Simulation summary

crystal; system; theory; remark; result
the reaction Ru(chd)(CO)* → Ru(chd)* + CO* on Ru(10-15); chd: 1,3-cyclohexadiene; harmonic transition-state theory on optB88-vdW//rev-vdW-DF2; "the same calculation in rev-vdW-DF2 missed its lab check on barriers; an adsorbate's ring lies on the surface, and has nearly left its metal"; "decadic logarithm of the forward rate coefficient in s⁻¹ at 200 °C 13.0; decadic logarithm of the forward rate coefficient in s⁻¹ at 300 °C 13.1; decadic logarithm of the forward rate coefficient in s⁻¹ at 400 °C 13.1"
reaction IrCp(CO)2* → Ir(CO)2* + (Cp)* on Ir(211) precovered with 7.7 NH per nm²; cell cross-section 1.82 nm^2; harmonic transition-state theory on optB88-vdW//rev-vdW-DF2; "the same calculation in rev-vdW-DF2 missed its lab check on clean surfaces' barriers; the barrier may be too high, as the path starts above the reactants' lowest state; may be too fast, as any rise to the separated fragments isn't counted"; "decadic logarithm of the forward rate coefficient in s⁻¹ at 200 °C 8.0; decadic logarithm of the forward rate coefficient in s⁻¹ at 300 °C 9.0; decadic logarithm of the forward rate coefficient in s⁻¹ at 400 °C 9.7; log10(reaction probability per collision from the gas) at 300 °C, site blocking by the layer ignored 0.0"
reaction Rh(EtCp)(chd)* → Rh(cyclo[C(CHCH3)CHCHCHCH])(chd)* + H* on Rh(211) precovered with 7.9 NH per nm²; 1.78 nm² cell, chd: 1,3-cyclohexadiene; harmonic transition-state theory on RPBE//rev-vdW-DF2; "may be too fast, as any rise to the separated fragments isn't counted; the reactant is unbound in this method, so this means little"; "decadic logarithm of the forward rate coefficient in s⁻¹ at 200 °C 2.7; decadic logarithm of the forward rate coefficient in s⁻¹ at 300 °C 4.4; decadic logarithm of the forward rate coefficient in s⁻¹ at 400 °C 5.5"
the reaction HCHO* → CH2* + O* on Al/Cu-terminated θ-CuAl2(101); -; harmonic transition-state theory on rev-vdW-DF2; this method missed its lab check on barriers; "decadic logarithm of the forward rate coefficient in s⁻¹ at 200 °C 7.4; decadic logarithm of the forward rate coefficient in s⁻¹ at 300 °C 8.4; decadic logarithm of the forward rate coefficient in s⁻¹ at 400 °C 9.1; log10 kb (s⁻¹ per site, unit coverages) at 300 °C -3.8; log10 of the reactive sticking probability at 300 °C 0.0"